How well do first-principles methods describe FeAl (Pm-3m)?

Lattice constant a: calculated: revPBE+D3 2.832 Å; vdW-DF3-opt2 2.856 Å; vdW-DF-cx 2.852 Å; r²SCAN 2.851 Å; GGA-PBEsol 2.846 Å; rVV10 2.881 Å; vdW-DF2 2.912 Å; GGA-PBE 2.881 Å; DFT-LDA 2.816 Å; PBE+D3 2.844 Å; AM05 2.845 Å; rev-vdW-DF2 2.859 Å; optB86b-vdW 2.858 Å; BLYP 2.899 Å | experiment: 2.91 Å (B2); 2.908 Å (CsCl type, powder diffraction)
Density: calculated: r²SCAN 5.936 g/cm³; GGA-PBEsol 5.968 g/cm³; GGA-PBE 5.79 g/cm³ | experiment: 5.5 g/cm³ (B2); 5.56 g/cm³; 5.6 g/cm³
Formation energy: calculated: SevenNet-0 (machine-learned potential) -0.37 eV/atom; SevenNet-l3i5 (machine-learned potential) -0.374 eV/atom; BEEF-vdW, with its ensemble's spread -0.295 eV/atom; vdW-DF-cx -0.33 eV/atom; HSEsol -0.163 eV/atom; PBE0 -0.19 eV/atom; BLYP -0.318 eV/atom; HSE -0.174 eV/atom; r²SCAN -0.198 eV/atom; MACE-MPA-0 (machine-learned potential) -0.324 eV/atom; GGA-PBEsol -0.364 eV/atom; DFT-LDA -0.427 eV/atom; PET-OMat-S (machine-learned potential) -0.326 eV/atom; r²SCAN+D4 -0.208 eV/atom | experiment: -50 kJ/mol, or -0.26 eV/atom (formation enthalpy, B2)